DFT results

1. a shorted capacitor of polar (Pca21) Hf0.5Zr0.5O2 (001) between Ti-ended TiN(111) electrodes, 8 cation planes thick, ordered alloy, rock-salt TiN strained to fit the film, abrupt single-domain model, polarization counted from cubic fluorite, with 1/6 O removed for each outermost cation at its top interface: RPBE on r2SCAN+rVV10 geometries (remark: not checked against measurements; a band edge is near the Fermi level in r2SCAN+rVV10, so carriers may spill into the film; electrons in the film probably pin an interface's barrier; such voltages were far off in lab checks, mostly with the wrong sign) built-in voltage (top electron barrier minus bottom, at zero displacement field) 0.01 V
2. a shorted capacitor of polar (Pca21) ZrO2 (001) between Ti-ended TiN(111) electrodes, 8 cation planes thick, rock-salt TiN strained to fit the film, abrupt single-domain model, polarization counted from cubic fluorite, with 1 O removed for each outermost cation at its top interface: PBEsol on r2SCAN+rVV10 geometries (remark: not checked against measurements; a band edge is near the Fermi level in r2SCAN+rVV10, so carriers may spill into the film; electrons in the film probably pin an interface's barrier; such voltages were far off in lab checks, mostly with the wrong sign) built-in voltage (top electron barrier minus bottom, at zero displacement field) 0.07 V
3. parallel-plate capacitor of wurtzite-type Al0.67Sc0.33N(0001) with both Mo(110) plates grounded, 8 cation planes thick, ordered alloy with zigzag chains of the rarer cation, bcc Mo strained to fit the film, abrupt single-domain model, with Nb in place of the metal of the electrode's first plane at its top interface: r2SCAN+rVV10 (remark: not checked against measurements; such voltages were far off in lab checks, mostly with the wrong sign) built-in voltage (top electron barrier minus bottom, at zero displacement field) -0.22 V